Relaxed structures from a DFT study of interstitial H at the perfect screw dislocation in ZnTe (F-43m)

They can include metastable forms and reference structures, such as a clean host or a free molecule. Learned potentials proposed many of the starting structures, and made any amorphous part.

The defect in the dipole's cell (HTe288Zn288, net moment 1 μB), relaxed in r2SCAN:
577
Lattice="22.9788 -21.1906 2.1604 22.2197 21.1906 -2.162 0 0 17.2967" pbc="T T T"
Zn 32.445 11.062 -1.004
Te 14.894 10.078 -0.884
Te 29.922 10.243 -0.795
Zn 17.399 10.944 -0.703
Te 17.401 13.587 -0.699
Zn 27.394 14.605 -0.663
Te 19.931 6.567 -0.576
Te 27.429 6.675 -0.596
Te 22.414 10.133 -0.61
Zn 24.903 11.048 -0.633
Te 24.902 13.698 -0.582
Zn 19.887 14.498 -0.581
Zn 22.417 7.485 -0.54
Zn 19.955 3.92 -0.389
Zn 27.439 4.029 -0.411
Te 19.874 17.147 -0.435
Zn 22.348 18.076 -0.386
Te 22.249 20.719 -0.093
Zn 17.653 0.371 0.044
Zn 25.051 0.467 0
Te 15.209 -0.558 0.145
Zn 22.707 -3.117 0.323
Zn 32.238 0.645 0.279
Te 6.105 3.161 0.342
Te 27.732 -3.958 0.425
Zn 30.229 -3.067 0.497
Zn 15.235 -3.173 0.558
Zn 38.731 3.829 0.55
Zn 8.556 4.107 0.637
Te 32.826 -7.491 0.84
Te 8.594 6.729 0.759
Zn 12.747 -6.664 0.973
Te 12.745 -4.033 0.973
Zn 35.609 0.379 1.015
Te 36.183 3.002 0.958
Zn 33.715 7.515 1.03
Te 11.117 10.149 1.012
Zn 35.349 -6.702 1.138
Te 35.378 -4.067 1.106
Zn 11.128 7.499 1.119
Te 33.712 10.166 1.117
Zn 13.638 10.972 1.246
Te 10.223 -7.479 1.261
Te 31.174 6.78 1.343
Zn 37.908 -3.374 1.436
Te 13.685 2.946 1.404
Zn 31.162 4.171 1.415
Te 16.163 6.529 1.437
Zn 28.664 11.102 1.396
Zn 16.135 14.474 1.446
Te 18.659 10.077 1.475
Te 26.172 10.192 1.52
Zn 21.15 10.99 1.548
Te 28.67 13.75 1.47
Zn 7.665 -3.075 1.55
Zn 16.173 3.866 1.626
Te 23.686 6.625 1.632
Zn 18.659 7.427 1.563
Zn 26.171 7.545 1.568
Te 21.149 13.64 1.58
Zn 23.636 14.555 1.596
Te 5.154 -3.933 1.666
Te 37.99 -0.707 1.658
Te 28.72 3.137 1.735
Te 21.235 3.05 1.809
Zn 23.707 3.978 1.81
Te 23.611 17.205 1.753
Te 7.422 -0.406 1.972
Zn 40.409 0.404 2.037
Zn 2.482 0.474 2.078
Te 18.907 -0.517 2.232
Te 26.273 -0.435 2.206
Zn 13.819 0.315 2.203
Zn 21.361 0.416 2.168
Zn 28.716 0.485 2.168
Zn 9.685 0.7 2.445
Te 21.605 -18.139 2.48
Zn 24.078 -17.203 2.459
Te 23.976 -3.993 2.51
Zn 18.972 -3.157 2.529
Zn 26.457 -3.07 2.544
Zn 4.837 4.047 2.518
Te 24.058 -14.56 2.639
Te 40.048 2.977 2.647
Zn 19.01 -13.772 2.723
Zn 26.544 -13.639 2.695
Te 26.552 -10.993 2.747
Zn 21.513 -10.202 2.724
Te 21.516 -7.553 2.691
Zn 24.004 -6.639 2.671
Te 16.497 -4.067 2.711
Te 31.608 -3.89 2.74
Te 19.022 -11.118 2.808
Te 29.063 -7.437 2.792
Zn 16.508 -6.704 2.828
Te 9.865 3.261 2.829
Te 16.513 -14.69 2.874
Zn 29.049 -10.084 2.875
Zn 31.578 -6.551 2.95
Zn 32.175 0.754 2.934
Zn 14.01 -10.204 3.043
Te 14.008 -7.562 3.1
Zn 34.948 4.033 3.118
Zn 11.505 -3.083 3.167
Zn 34.156 -3.126 3.219
Te 34.969 6.664 3.178
Te 36.613 -7.574 3.342
H 37.677 -0.709 3.305
Te 34.449 -0.479 3.28
Te 12.393 6.584 3.338
Zn 32.445 11.069 3.319
Te 11.645 -0.491 3.436
Te 14.894 10.083 3.443
Zn 8.963 -6.567 3.467
Te 32.424 3.293 3.544
Zn 12.44 3.931 3.454
Zn 29.914 7.603 3.539
Te 29.927 10.24 3.538
Te 8.975 -3.91 3.638
Zn 14.909 7.433 3.56
Zn 17.397 10.957 3.614
Te 17.396 13.604 3.617
Te 39.103 -4.068 3.707
Te 19.934 6.568 3.747
Te 27.436 6.677 3.726
Te 22.417 10.134 3.713
Zn 24.907 11.047 3.691
Te 24.905 13.697 3.742
Zn 19.886 14.508 3.743
Zn 27.397 14.603 3.661
Zn 22.42 7.486 3.782
Zn 41.588 -3.175 3.894
Zn 3.874 -3.07 3.869
Te 17.478 2.999 3.852
Zn 19.956 3.921 3.935
Zn 27.45 4.032 3.864
Te 19.864 17.155 3.889
Zn 22.342 18.078 3.937
Te 24.978 3.106 3.992
Te 41.516 -0.528 4.219
Te 3.734 -0.424 4.202
Zn 6.168 0.547 4.189
Te 22.244 20.721 4.234
Te 30.143 -0.352 4.301
Zn 43.975 0.418 4.263
Zn 25.06 0.471 4.339
Te 22.609 -0.472 4.364
Zn 17.653 0.373 4.37
Te 15.209 -0.555 4.469
Te 25.352 -18.083 4.593
Zn 22.715 -3.112 4.648
Zn 20.315 -17.269 4.684
Te 20.238 -4.032 4.703
Te 27.776 -3.919 4.737
Te 6.104 3.161 4.666
Zn 22.786 -13.7 4.813
Te 25.29 -7.485 4.845
Zn 30.271 -2.991 4.788
Te 20.295 -14.622 4.861
Te 27.812 -14.505 4.858
Te 22.79 -11.052 4.881
Zn 25.282 -10.133 4.9
Zn 20.259 -6.676 4.85
Zn 27.786 -6.571 4.922
Zn 15.236 -3.17 4.882
Zn 38.733 3.855 4.906
Zn 17.773 -10.222 4.987
Te 17.771 -7.579 4.978
Zn 8.555 4.108 4.961
Zn 15.275 -13.741 5.072
Zn 30.299 -13.599 5.056
Te 30.312 -10.96 5.062
Te 8.594 6.73 5.082
Te 15.273 -11.094 5.175
Te 32.831 -7.475 5.167
Zn 32.831 -10.13 5.289
Zn 12.749 -6.66 5.296
Te 12.746 -4.03 5.298
Te 36.161 3.098 5.252
Te 11.117 10.153 5.335
Te 35.371 -4.032 5.444
Zn 35.657 0.499 5.371
Zn 11.127 7.502 5.443
Zn 33.706 7.549 5.383
Zn 35.355 -6.679 5.47
Te 33.706 10.19 5.453
Te 10.225 -7.473 5.585
Zn 13.635 10.982 5.57
Te 13.684 2.947 5.728
Zn 31.148 4.101 5.746
Te 31.188 6.733 5.674
Zn 28.666 11.103 5.724
Te 16.162 6.531 5.761
Te 18.659 10.079 5.79
Te 26.175 10.19 5.844
Te 28.672 13.749 5.796
Zn 16.136 14.482 5.766
Zn 7.667 -3.077 5.872
Zn 37.848 -3.148 5.874
Zn 16.171 3.868 5.949
Zn 18.659 7.429 5.882
Zn 26.173 7.542 5.889
Zn 21.149 10.992 5.869
Te 21.149 13.642 5.9
Zn 23.636 14.556 5.917
Te 5.156 -3.935 5.989
Te 23.688 6.627 5.956
Te 21.239 3.052 6.131
Te 28.705 3.164 6.057
Zn 23.711 3.983 6.128
Te 23.611 17.205 6.072
Te 7.421 -0.408 6.294
Te 37.86 -0.538 6.388
Zn 40.293 0.421 6.416
Zn 2.478 0.474 6.401
Zn 28.826 0.54 6.407
Te 26.371 -0.418 6.506
Zn 13.817 0.316 6.527
Zn 21.361 0.418 6.494
Te 18.908 -0.514 6.557
Te 21.61 -18.138 6.801
Zn 24.084 -17.203 6.779
Te 24 -3.978 6.831
Zn 9.682 0.7 6.768
Zn 4.836 4.046 6.842
Zn 18.975 -3.154 6.852
Zn 26.487 -3.059 6.858
Te 24.061 -14.559 6.961
Zn 19.022 -13.758 7.05
Zn 26.546 -13.637 7.018
Zn 21.523 -10.191 7.048
Te 21.528 -7.542 7.013
Zn 24.018 -6.626 6.992
Te 16.499 -4.063 7.035
Te 40.081 3.019 6.973
Te 19.031 -11.105 7.131
Te 26.554 -10.991 7.07
Te 29.061 -7.433 7.116
Te 31.583 -3.885 7.067
Te 16.521 -14.666 7.194
Zn 29.049 -10.082 7.198
Zn 16.511 -6.7 7.152
Te 9.863 3.26 7.153
Zn 31.573 -6.55 7.279
Zn 14.012 -10.195 7.37
Te 14.009 -7.555 7.425
Zn 11.505 -3.082 7.492
Zn 35.011 4.061 7.48
Te 34.973 6.683 7.515
Zn 34.114 -3.142 7.565
Te 34.339 -0.476 7.55
Te 36.611 -7.562 7.669
Te 12.391 6.584 7.661
Zn 32.442 11.074 7.659
Zn 8.964 -6.567 7.794
Te 11.643 -0.49 7.761
Zn 12.439 3.931 7.778
Te 14.891 10.086 7.765
Te 32.444 3.328 7.922
Zn 14.907 7.435 7.883
Zn 29.921 7.588 7.863
Te 29.928 10.228 7.862
Zn 17.398 10.948 7.933
Te 17.4 13.591 7.929
Te 39.108 -4.068 8.03
Te 8.975 -3.91 7.962
Te 22.416 10.134 8.035
Zn 24.906 11.047 8.013
Zn 27.398 14.603 7.985
Te 19.933 6.568 8.067
Te 27.436 6.679 8.053
Zn 22.418 7.487 8.105
Te 24.905 13.697 8.063
Zn 19.885 14.508 8.063
Zn 41.582 -3.153 8.225
Zn 3.874 -3.07 8.191
Zn 32.245 0.791 8.212
Te 17.477 2.998 8.173
Zn 27.441 4.038 8.211
Te 19.871 17.154 8.206
Te 24.977 3.105 8.312
Zn 19.955 3.922 8.254
Zn 22.344 18.079 8.259
Te 41.52 -0.513 8.544
Te 3.732 -0.424 8.523
Zn 6.167 0.546 8.512
Zn 43.972 0.424 8.593
Zn 25.098 0.468 8.632
Te 22.248 20.721 8.557
Te 22.636 -0.467 8.673
Te 30.035 -0.404 8.687
Zn 17.649 0.373 8.692
Zn 36.569 0.354 8.74
Te 15.207 -0.556 8.793
Te 25.35 -18.082 8.918
Zn 20.342 -17.248 9.004
Te 20.245 -4.027 9.024
Zn 22.724 -3.108 8.967
Te 6.102 3.16 8.99
Zn 22.797 -13.691 9.137
Te 27.77 -3.924 9.069
Te 20.309 -14.605 9.185
Te 27.811 -14.506 9.181
Te 22.795 -11.045 9.205
Zn 25.286 -10.131 9.224
Te 25.289 -7.483 9.17
Zn 20.265 -6.671 9.172
Zn 15.236 -3.171 9.206
Zn 30.287 -3.073 9.176
Zn 38.762 3.892 9.216
Zn 17.779 -10.216 9.311
Te 17.776 -7.573 9.301
Zn 27.784 -6.577 9.25
Zn 8.553 4.106 9.285
Zn 15.286 -13.73 9.404
Zn 30.298 -13.599 9.38
Te 30.31 -10.961 9.385
Te 8.591 6.728 9.406
Te 15.277 -11.085 9.499
Te 32.828 -7.477 9.491
Te 36.279 2.975 9.469
Zn 32.829 -10.129 9.613
Zn 12.748 -6.66 9.623
Te 12.745 -4.029 9.623
Zn 33.71 7.541 9.731
Te 11.114 10.149 9.659
Zn 35.349 -6.658 9.795
Te 35.347 -4.02 9.788
Zn 11.125 7.499 9.766
Te 33.708 10.182 9.787
Te 10.223 -7.47 9.915
Zn 13.63 10.984 9.893
Te 31.183 6.743 10.016
Zn 28.665 11.097 10.047
Te 13.683 2.945 10.051
Zn 31.135 4.122 10.134
Te 16.161 6.527 10.082
Te 18.661 10.07 10.108
Te 28.67 13.746 10.12
Zn 16.139 14.446 10.082
Zn 37.852 -3.175 10.189
Zn 7.668 -3.078 10.197
Zn 18.659 7.422 10.204
Zn 26.168 7.545 10.217
Te 26.171 10.191 10.168
Zn 21.149 10.99 10.192
Te 21.151 13.639 10.22
Zn 23.637 14.554 10.239
Te 5.157 -3.935 10.311
Zn 16.171 3.866 10.272
Te 23.685 6.625 10.278
Te 28.695 3.16 10.395
Te 23.617 17.204 10.392
Te 21.234 3.051 10.451
Zn 23.705 3.98 10.451
Te 7.424 -0.408 10.615
Zn 40.273 0.37 10.75
Zn 2.479 0.475 10.724
Te 37.847 -0.589 10.772
Te 26.331 -0.426 10.841
Zn 21.366 0.416 10.801
Zn 28.769 0.541 10.806
Te 18.911 -0.515 10.874
Zn 13.816 0.314 10.852
Te 21.611 -18.134 11.129
Zn 24.083 -17.202 11.107
Zn 9.686 0.699 11.089
Te 23.991 -3.981 11.156
Zn 18.974 -3.155 11.173
Zn 26.477 -3.068 11.192
Zn 4.833 4.044 11.168
Te 24.061 -14.558 11.287
Zn 26.546 -13.64 11.343
Te 21.526 -7.54 11.338
Zn 24.015 -6.628 11.318
Te 40.071 2.993 11.294
Zn 19.038 -13.745 11.377
Te 26.55 -10.995 11.395
Zn 21.527 -10.187 11.374
Te 29.052 -7.444 11.443
Te 16.499 -4.065 11.358
Te 31.579 -3.913 11.422
Te 16.542 -14.642 11.522
Te 19.036 -11.096 11.456
Zn 29.045 -10.09 11.523
Zn 16.51 -6.702 11.476
Te 9.863 3.259 11.476
Zn 31.565 -6.57 11.609
Zn 14.012 -10.199 11.699
Te 14.009 -7.558 11.75
Zn 11.504 -3.083 11.818
Te 34.274 -0.496 11.805
Zn 35.032 3.917 11.766
Te 34.986 6.578 11.811
Zn 34.103 -3.094 11.941
Te 36.603 -7.563 11.994
Te 12.39 6.581 11.985
Zn 32.442 11.066 11.99
Zn 8.961 -6.567 12.124
Te 11.643 -0.491 12.087
Zn 12.439 3.929 12.101
Te 14.893 10.077 12.084
Zn 14.907 7.429 12.205
Zn 29.912 7.591 12.204
Te 29.924 10.23 12.19
Te 17.413 13.565 12.245
Te 39.128 -4.117 12.327
Te 8.973 -3.91 12.29
Te 32.446 3.263 12.256
Zn 17.403 10.928 12.256
Zn 24.902 11.047 12.339
Zn 27.393 14.605 12.307
Te 19.93 6.568 12.394
Te 27.427 6.681 12.379
Zn 22.416 7.485 12.429
Te 22.413 10.133 12.36
Te 24.901 13.697 12.389
Zn 19.89 14.501 12.386
Zn 41.585 -3.163 12.541
Zn 3.878 -3.069 12.512
Te 17.477 2.996 12.497
Zn 27.425 4.041 12.548
Te 19.882 17.147 12.524
Zn 32.252 0.71 12.648
Te 24.963 3.103 12.637
Zn 19.954 3.92 12.58
Zn 22.354 18.073 12.579
Te 3.741 -0.424 12.842
Zn 6.175 0.546 12.834
Te 41.53 -0.53 12.87
Zn 43.972 0.419 12.915
Te 22.271 20.718 12.868
Te 22.606 -0.474 12.996
Te 29.99 -0.419 13.031
Zn 17.653 0.371 13.012
Zn 25.058 0.467 12.963
Te 15.209 -0.558 13.115
Zn 36.423 0.288 13.091
Te 25.348 -18.083 13.245
Zn 20.323 -17.264 13.335
Te 20.235 -4.034 13.349
Zn 22.712 -3.115 13.292
Te 6.104 3.159 13.315
Te 27.751 -3.938 13.4
Te 20.306 -14.616 13.513
Te 27.809 -14.509 13.507
Zn 22.791 -13.698 13.463
Te 22.791 -11.052 13.531
Zn 25.281 -10.138 13.55
Te 25.28 -7.492 13.496
Zn 20.257 -6.678 13.498
Zn 15.235 -3.173 13.53
Zn 30.262 -3.079 13.511
Zn 38.736 3.856 13.533
Zn 17.77 -10.227 13.638
Te 17.768 -7.583 13.627
Zn 27.775 -6.588 13.578
Zn 8.554 4.104 13.61
Zn 15.276 -13.753 13.729
Zn 30.296 -13.604 13.705
Te 30.307 -10.967 13.71
Te 8.592 6.726 13.731
Te 15.268 -11.105 13.826
Te 32.825 -7.489 13.818
Te 36.258 2.927 13.826
Zn 32.827 -10.138 13.939
Zn 12.747 -6.664 13.949
Te 12.744 -4.033 13.947
Zn 33.72 7.483 14.03
Te 11.115 10.143 13.984
Zn 35.341 -6.656 14.124
Te 35.351 -4.026 14.127
Zn 11.126 7.494 14.092
Te 33.711 10.139 14.1
Te 10.222 -7.476 14.242
Zn 13.634 10.968 14.215
Te 31.183 6.719 14.335
Zn 37.875 -3.182 14.444
Te 13.685 2.945 14.376
Te 16.162 6.527 14.408
Te 18.657 10.075 14.445
Zn 28.657 11.109 14.367
Te 28.667 13.754 14.442
Zn 16.158 14.407 14.398
Zn 7.665 -3.075 14.523
Zn 31.147 4.091 14.466
Zn 18.659 7.425 14.534
Zn 26.164 7.543 14.546
Te 26.168 10.191 14.493
Zn 21.147 10.988 14.519
Te 21.147 13.638 14.55
Te 5.154 -3.933 14.637
Zn 16.172 3.865 14.597
Te 23.681 6.624 14.604
Zn 23.634 14.554 14.567
Te 28.684 3.161 14.714
Te 23.612 17.204 14.723
Te 21.232 3.049 14.779
Zn 23.704 3.979 14.782
Te 7.422 -0.407 14.943
Zn 40.171 0.306 15.027
Zn 2.497 0.476 15.044
Te 37.776 -0.677 15.08
Zn 21.356 0.414 15.132
Zn 28.718 0.543 15.119
Te 18.904 -0.519 15.201
Te 26.288 -0.434 15.162
Zn 13.819 0.314 15.175
Zn 24.074 -17.207 15.434
Zn 9.685 0.698 15.417
Te 21.602 -18.14 15.459
Te 23.975 -3.991 15.481
Zn 18.969 -3.159 15.499
Zn 26.457 -3.075 15.518
Zn 4.836 4.046 15.492
Te 24.058 -14.563 15.613
Zn 24.005 -6.637 15.643
Te 40.038 2.951 15.618
Zn 19.023 -13.761 15.7
Zn 26.542 -13.643 15.668
Te 26.549 -10.998 15.72
Zn 21.518 -10.197 15.698
Te 21.517 -7.55 15.663
Te 16.494 -4.071 15.683
Te 31.592 -3.902 15.739
Te 16.531 -14.67 15.846
Te 19.027 -11.11 15.782
Zn 29.045 -10.091 15.847
Te 29.053 -7.445 15.768
Zn 16.505 -6.709 15.801
Te 9.865 3.259 15.801
Zn 31.565 -6.557 15.924
Zn 14.005 -10.213 16.022
Te 14.004 -7.57 16.075
Zn 11.505 -3.083 16.141
Zn 34.932 3.866 16.111
Te 34.975 6.544 16.138
Zn 34.121 -3.007 16.244
Te 36.615 -7.584 16.308
Te 34.213 -0.405 16.278
Te 12.392 6.581 16.311
Zn 8.96 -6.564 16.445
Te 11.646 -0.491 16.409
Zn 12.44 3.928 16.427
Zn 14.909 7.429 16.531
Zn 29.904 7.608 16.5
Te 39.168 -4.161 16.599
Te 8.973 -3.907 16.613
Te 32.395 3.167 16.579
Zn 3.874 -3.07 16.84
Te 17.478 2.997 16.823
Zn 41.606 -3.177 16.865
Te 24.968 3.103 16.965
Te 41.566 -0.525 17.133
Te 3.737 -0.424 17.174
Zn 44.009 0.423 17.217
Zn 6.17 0.546 17.163
Te 22.6 -0.477 17.326
Te 29.892 -0.449 17.319
Te 25.351 -18.083 17.568
Zn 20.291 -17.286 17.661
Te 20.23 -4.038 17.675
Te 20.292 -14.634 17.836
Te 27.81 -14.507 17.831
Zn 22.779 -13.71 17.787
Te 25.271 -7.503 17.82
Zn 20.252 -6.683 17.823
Te 22.782 -11.062 17.855
Zn 25.273 -10.148 17.873
Zn 27.764 -6.601 17.9
Zn 15.259 -13.775 18.046
Zn 30.297 -13.603 18.029
Te 30.308 -10.966 18.035
Zn 17.762 -10.236 17.961
Te 17.764 -7.59 17.951
Te 15.263 -11.121 18.15
Zn 32.827 -10.14 18.261
